{"formula": "interface between crystalline HfW and a-HfO2, with 7 O/nm² at the interface", "xc": "r2SCAN with HSE06 band edges", "remark": "a learned potential made the glass; doubtful", "p-type Schottky barrier [eV]": 4.065}
{"formula": "interface between a-Al2Hf2O7 and 4H-SiC", "xc": "r2SCAN with hybrid band edges", "remark": "a learned potential made the glass", "valence-edge offset (barrier for holes) [eV]": 2.27}
{"formula": "cubic Pt(111)/trigonal AlAsO4(0001) interface", "xc": "r2SCAN+rVV10", "remark": "this method failed a lab check: work of separation", "work of separation [J/m^2]": 0.84}
{"formula": "HfSi2/Si(100) metal-semiconductor junction", "xc": "r2SCAN", "specific interface energy γ_i [J/m^2]": 1.11}
{"formula": "cubic GaSb(110)/tetragonal CdZnTe2(112) [zincblende (110)] interface", "xc": "r2SCAN+rVV10 with dielectric-dependent hybrid r2SCAN band edges", "remark": "not checked against measurements", "valence band offset E_v(GaSb) − E_v(CdZnTe2) [eV]": 0.82, "conduction band offset E_c(GaSb) − E_c(CdZnTe2) [eV]": -0.41}
{"formula": "orthorhombic CrB(021)/rhombohedral CaCO3(10-14) interface", "xc": "r2SCAN+rVV10", "remark": "this method failed a lab check: work of separation", "work of separation [J/m^2]": 0.72}
{"formula": "In0.375Ga0.625As/In0.75Al0.25As0.0625P0.9375 on InP(001)", "xc": "HSE06 + spin-orbit coupling", "conduction band offset E_c(In0.75Al0.25As0.0625P0.9375) − E_c(In0.375Ga0.625As) [eV]": 0.600, "valence band offset E_v(In0.375Ga0.625As) − E_v(In0.75Al0.25As0.0625P0.9375) [eV]": 0.510, "computed E_g(In0.375Ga0.625As) [eV]": 0.602, "computed E_g(In0.75Al0.25As0.0625P0.9375) [eV]": 1.712}
{"formula": "cubic HfN(100) contact to hexagonal MoTe2(0001)", "xc": "r2SCAN+rVV10 with HSE06 band edges", "remark": "this method failed a lab check: a barrier's change between two metals on one substrate", "n-type Schottky barrier [eV]": 0.40, "p-type Schottky barrier [eV]": 0.81}
{"formula": "Na(110) deposited on fluorite-type SrF2(111)", "xc": "r2SCAN+rVV10 with HSE06 band edges", "n-type Schottky barrier [eV]": 1.64}
{"formula": "tetragonal Nb4N5(100) contact to trigonal SrZn2P2(0001)", "xc": "r2SCAN+rVV10 with HSE06 band edges", "remark": "this method failed a lab check: a barrier's change between two metals on one substrate", "n-type Schottky barrier [eV]": 0.53, "p-type Schottky barrier [eV]": 0.91}
{"formula": "interface between a-Ho2O3 and 1L WSe2", "xc": "r2SCAN", "remark": "a learned potential made the glass; this method failed its lab check", "density of the dielectric [g/cm^3]": 8.359, "gate dielectric optical permittivity ε_opt": 3.783}
{"formula": "I4/mmm Th2N2Te(101) on P42/mnm SnO2(110)", "xc": "r2SCAN+rVV10 with HSE06 band edges", "valence band offset E_v(Th2N2Te) − E_v(SnO2) [eV]": 3.35, "conduction band offset E_c(Th2N2Te) − E_c(SnO2) [eV]": 2.54}
{"formula": "PdGe/GaAs(110) metal-semiconductor junction", "xc": "r2SCAN", "specific interface energy γ_i [J/m^2]": 0.88}
{"formula": "cubic MnSe(100)/tetragonal InGaP2(001) [zincblende (100)] interface", "xc": "r2SCAN+rVV10 with HSE06 band edges", "valence band offset E_v(MnSe) − E_v(InGaP2) [eV]": -0.06, "conduction band offset E_c(MnSe) − E_c(InGaP2) [eV]": 0.35}
{"formula": "interface between largely disordered LaW and a-HfSiO4, with 4.5 O/nm² at the interface", "xc": "r2SCAN", "remark": "a learned potential made the glass; this method failed its lab check", "EWF [eV]": 3.614}
{"formula": "orthorhombic Ti3B4(001)/rhombohedral InSe(0001) interface", "xc": "r2SCAN+rVV10", "shortest nearest-neighbor distance across the interface [Å]": 2.22, "interface dipole [eV]": -1.21}